Q: What does DFT (PBEsol) give for monoclinic CdIn2Sb4Sn [Cm]?
A: The ΔHf is 0.0 eV/atom.

Q: What does WC give for orthorhombic ordered Sn0.25Ge0.125Si0.625 [Cmm2] (remark: doubtful: it includes the strain energy of another functional's geometry)?
A: The ΔHf is 0.1 eV/atom.

Q: What does DFT (PBE) give for tetragonal CPb3Si2 [I-4m2]?
A: The ΔHf is 0.9 eV/atom.

Task: estimate the r2SCAN meta-GGA result for monoclinic CGe [Pm].
Answer: ΔHf 0.8 eV/atom

Q: What does DFT (PBE) give for tetragonal ordered Ta0.5Nb0.5Ru [P4/mmm] (remark: doubtful: it includes the strain energy of another functional's geometry)?
A: The ΔHf is -0.3 eV/atom.

Task: estimate the r2SCAN meta-GGA result for ZrSi7C8 [P3m1].
Answer: ΔHf -0.3 eV/atom

Q: What does r2SCAN meta-GGA give for hexagonal HfSi2W [P-6m2]?
A: The ΔHf is -0.2 eV/atom.

Task: estimate the SevenNet-l3i5+D3(BJ) (machine-learned potential) result for hexagonal HgKSb [P6_3/mmc] (remark: doubtful: it relaxed to a cell whose proportions differ from the given one's by over 8%).
Answer: ΔHf -0.4 eV/atom